crystal	space group	method	result
B82 Ni2In	-	r2SCAN	DOS within ~0.2 eV of EF 0.650 states/eV per atom
HfNbTi2O8	Pmmm	PBEsol	average volume per atom 11 Å3/atom